Computed values

formula & symmetry & case & functional & remark & result \\
\hline
tetragonal Zr$_{2}$PdGa & P4/mmm, tetragonal & - & OFR2 & doubtful & mean Fermi velocity 3.817 10⁵ m/s \\
orthorhombic TaPd$_{3}$ & Pmmn, orthorhombic & (100)-oriented surface, slab thickness = 4.5 Å & r²SCAN+SOC & - & work function 5.07 eV \\
orthorhombic Ba$_{2}$CuGa$_{3}$Ge$_{4}$ & C222, orthorhombic & silicon at the gallium position (4-fold site), sublattice concentration 1/9 & DFT-r2SCAN & - & substitution energy 0.79 eV \\
tetragonal Fe$_{2}$Al & I4$_{1}$/amd, tetragonal & (110)-oriented surface, slab thickness = 6.3 Å & HISS & - & magnetic moment 1.96 μB per atom \\
YAg4Al8 & C2/m & - & SCAN & - & density of states within about 0.4 eV of the Fermi level 0.287 states/eV per atom \\
trigonal ZrMo$_{2}$O$_{8}$ & P-3m1, trigonal & - & DFT (LDA) & - & calculated widest gap near the Fermi level 3.027 eV; calculated gap between filled and empty levels 3.027 eV \\
rutile VO2 & P42/mnm & - & r²SCAN+rVV10 & - & density of states within about 0.2 eV of the Fermi level 0.456 states/eV per atom; spin polarisation near the Fermi level 100 %; largest spin moment on one atom 1.117 μB \\
monoclinic Sn$_{3}$Ge$_{2}$ & Cm, monoclinic & indium at the germanium position (next to 3 Ge and 1 Sn), sublattice concentration 1/12 & DFT-HSE06 & - & density of states within about 0.4 eV of the Fermi level 0.135 states/eV per atom \\
In7PAsSb5 & P1 & neutral Sb vacancy (site 3 of 5), 28-atom cell, from the pure elements & DFT-r2SCAN & - & formation energy 2.50 eV \\
tetragonal TiVC & I-4m2, tetragonal & neutral carbon monovacancy (next to 4 Ti and 2 V), 30-atom simulation cell & MS1 & doubtful: the average over energy may be far from the value at the Fermi level itself, and can even change the other way & density of states within about 0.4 eV of the Fermi level 0.695 states/eV per atom \\
cubic HfCr$_{2}$ & Fd-3m, cubic & neutral chromium monovacancy, 24-atom simulation cell & DFT-r2SCAN & - & mean outward shift of the defect site's first shell of neighbours -0.027 Å; largest shift of a host atom 0.064 Å \\
TaVIr2Ge2 & Pm & neutral Ir vacancy (site 6 of 8), 48-atom cell & r²SCAN+D3(BJ)-ATM & - & net spin moment of the cell 1 μB; largest spin moment on one atom 1.425 μB \\